Computed values

- orthorhombic Ni2InBi [Immm, orthorhombic], lattice fixed to that of Ni2InSb: SCAN calculated band gap 0.00 eV